DFT results

Compound & Space group & Method & Remark & E$_{mix}$ (ref. Li$_2$TaNbS$_6$ and Na$_2$TaNbS$_6$, both R3) [meV/atom] \\
\hline
Li1 Na1 Nb1 S6 Ta1 & #146 & MACE-MPA-0 (machine-learned potential) & doubtful: the cell and its end members may not have kept one structure & 7.994 \\